Simulation summary

formula & space group & system & method & remark & result \\
\hline
CaNi2Ga & No. 194 & - & vdW-DF2 & doubtful: it includes the strain energy of another functional's geometry & formation energy -0.40 eV per atom \\
Rh4CuAl3 & No. 47 & neutral Cu antisite on the Al site (14-fold site), 32-atom cell, from the pure elements & r2SCAN+SOC & - & formation energy 2.52 eV \\
HfSeTe & C2/m & - & r2SCAN+D3(BJ) & - & volume 28.3 Å³ per atom \\
Ta3Mo2Cr3N4 & No. 99 & neutral Mo antisite on the Cr site (14-fold site), 48-atom cell, from the pure elements & r²SCAN & - & formation energy 0.08 eV \\